crystal & symmetry & functional & remark & energy of mixing ΔE_mix (reference states: Pb₃Sn₃S₄Se₂ and Pb₃Sn₃S₄Te₂, both in space group P3m1) [meV atom⁻¹] \\
\hline
monoclinic Pb₆Sn₆S₈Te₃Se & Cm & HSE06 & doubtful: it includes the strain energy of another functional's geometry & 2.963 \\
monoclinic Pb₆Sn₆S₈TeSe₃ & Cm & MS-B86bl & doubtful: it includes the strain energy of another functional's geometry & 3.641 \\
monoclinic Pb₃Sn₃S₄TeSe & Cm & PBEsol & - & 4.293 \\